{"formula": "K2CuAuI6", "sg": "I4/mmm", "xc": "AM05", "conduction-band effective mass [m_0]": 0.35}
{"formula": "HfZrS3Se", "sg": "Pm", "xc": "rev-vdW-DF2", "theoretical Eg^dir [eV]": 0.826}